Crystal	Symmetry	Theory	Bulk modulus (Reuss bound) at 300 K calculated with r²SCAN [GPa]
CeMgZr3N6	P21/m	r²SCAN, Reuss's bound at 300 K	193.4
K2LaSb3O10	P23	r²SCAN, Reuss's bound at 300 K	100.2
LiCuSi2B12	Pc	r²SCAN, Reuss's bound at 300 K	171.8